{"formula": "2H-MoS2", "sg": "P63/mmc", "case": "Ca on Mo's site, with the pure elements as reservoirs", "xc": "r2SCAN+rVV10 with HSE06 band edges", "remark": "not checked against measurements", "defect formation energy at mid-gap [eV]": 2.45, "most stable charge state with the Fermi level at midgap [e]": -1}
{"formula": "GeAsSe", "sg": "Pnna", "case": "Si incorporated on the Se sublattice, atoms exchanged with reservoirs of the pure elements", "xc": "rev-vdW-DF2 with HSE06 band edges", "remark": "not checked against measurements", "defect formation energy at mid-gap [eV]": 1.97, "most stable charge state with the Fermi level at midgap [e]": 0.00}
{"formula": "ordered In0.75Al0.25As", "sg": "P-43m", "case": "S incorporated on the As sublattice, atomically ordered alloy, each species in equilibrium with its pure elemental phase", "xc": "r2SCAN+rVV10 with HSE06 band edges", "remark": "not checked against measurements", "defect formation energy at mid-gap [eV]": -0.77, "most stable charge state with the Fermi level at midgap [e]": 1}
{"formula": "rutile GeO2", "sg": "P42/mnm", "case": "Na on Ge's site, with the pure elements as reservoirs", "xc": "r2SCAN with HSE06 band edges + a polaron self-interaction correction", "remark": "not checked against measurements", "defect formation energy at mid-gap [eV]": 6.30, "most stable charge state with the Fermi level at midgap [e]": -2}
{"formula": "ordered InAs0.25P0.75", "sg": "P-43m", "case": "interstitial Cl, atomically ordered alloy, each species in equilibrium with its pure elemental phase", "xc": "rev-vdW-DF2 with HSE06 band edges", "remark": "a lower state may be missing; not checked against measurements", "defect formation energy at mid-gap [eV]": 0.77, "most stable charge state with the Fermi level at midgap [e]": 1}
{"formula": "HfO2", "sg": "Pca21", "case": "B on Hf's site, with the pure elements as reservoirs", "xc": "rev-vdW-DF2 with HSE06 band edges", "remark": "not checked against measurements", "defect formation energy at mid-gap [eV]": 5.27, "most stable charge state with the Fermi level at midgap [e]": -1}
{"formula": "beta-trisilicon tetranitride", "sg": "P63/m", "case": "Br incorporated on the N sublattice, 2c Wyckoff site, 3 Si neighbors at an average of 1.73 Å, chemical potentials referenced to the elemental phases (Δμi = 0)", "xc": "rev-vdW-DF2 with HSE06 band edges", "remark": "not converged with the cell's size; not checked against measurements", "defect formation energy at mid-gap [eV]": 7.20, "most stable charge state with the Fermi level at midgap [e]": 0.00}
{"formula": "boron nitride", "sg": "F-43m", "case": "interstitial As, atoms exchanged with reservoirs of the pure elements", "xc": "r2SCAN with HSE06 band edges", "remark": "a lower state may be missing; not converged with the cell's size; the guest may have taken a host atom's site; not checked against measurements", "defect formation energy at mid-gap [eV]": 17.65, "most stable charge state with the Fermi level at midgap [e]": 1}
{"formula": "t-zirconium oxide", "case": "K incorporated on the Zr sublattice, atoms exchanged with reservoirs of the pure elements", "xc": "rev-vdW-DF2 with HSE06 band edges", "remark": "not checked against measurements", "defect formation energy at mid-gap [eV]": 7.46, "most stable charge state with the Fermi level at midgap [e]": -3}
{"formula": "ordered Ge0.25Si0.75", "sg": "P-4m2", "case": "Sn incorporated on the Si sublattice, chemically ordered alloy, 2g lattice site, coordination shell of 2 Si and 2 Ge with mean radius 2.38 Å, atoms exchanged with the pure elemental phases", "xc": "rev-vdW-DF2 with HSE06 band edges", "remark": "not checked against measurements", "defect formation energy at mid-gap [eV]": 0.56, "most stable charge state with the Fermi level at midgap [e]": 0.00}
{"formula": "alpha-arsenic(III) selenide", "case": "interstitial C, atoms exchanged with reservoirs of the pure elements", "xc": "rev-vdW-DF2 with HSE06 band edges", "remark": "a lower state may be missing; not checked against measurements", "defect formation energy at mid-gap [eV]": 2.85, "most stable charge state with the Fermi level at midgap [e]": 0.00}
{"formula": "rhombohedral antimony tritelluride", "sg": "R-3m", "case": "I incorporated on the Te sublattice, 6c Wyckoff site, 3 Sb neighbors at an average of 3.00 Å, chemical potentials referenced to the elemental phases (Δμi = 0)", "xc": "rev-vdW-DF2 with HSE06 band edges", "remark": "an unsure finite-size correction; not checked against measurements", "defect formation energy at mid-gap [eV]": 0.10, "most stable charge state with the Fermi level at midgap [e]": 1}
{"formula": "HfZrO4", "sg": "Cmmm", "case": "interstitial B, with the pure elements as reservoirs", "xc": "HSE06", "remark": "a lower state may be missing; not checked against measurements", "defect formation energy at mid-gap [eV]": -1.79, "most stable charge state with the Fermi level at midgap [e]": 3, "defect formation energy of the +3 charge state for EF at the valence band edge [eV]": -9.77, "defect formation energy of the -3 charge state for EF at the valence band edge [eV]": 17.97}
{"formula": "diamond-cubic Ge", "sg": "Fd-3m", "case": "Nb on Ge's site, with the pure elements as reservoirs", "xc": "HSE06", "remark": "an unsure finite-size correction; a hybrid suits this metal reservoir poorly; not checked against measurements", "defect formation energy at mid-gap [eV]": 3.14, "most stable charge state with the Fermi level at midgap [e]": 0.00, "defect formation energy of the +1 charge state for EF at the valence band edge [eV]": 2.99, "defect formation energy of the 0 charge state for EF at the valence band edge [eV]": 3.14, "defect formation energy of the -1 charge state for EF at the valence band edge [eV]": 3.59, "defect formation energy of the -2 charge state for EF at the valence band edge [eV]": 4.17}
{"formula": "ferroelectric lithium metatantalate", "sg": "R3c", "case": "Sb incorporated on the Li sublattice, atoms exchanged with reservoirs of the pure elements", "xc": "rev-vdW-DF2 with HSE06 band edges", "remark": "an unsure finite-size correction; not checked against measurements", "defect formation energy at mid-gap [eV]": 2.58, "most stable charge state with the Fermi level at midgap [e]": 4}
{"formula": "CuAu-I Ga0.5Al0.5As", "case": "Fe incorporated on the Ga sublattice, atomically ordered alloy, each species in equilibrium with its pure elemental phase", "xc": "HSE06", "remark": "a hybrid suits this metal reservoir poorly; not checked against measurements", "defect formation energy at mid-gap [eV]": 0.97, "most stable charge state with the Fermi level at midgap [e]": -1, "defect formation energy of the 0 charge state for EF at the valence band edge [eV]": 1.33, "defect formation energy of the -1 charge state for EF at the valence band edge [eV]": 1.89}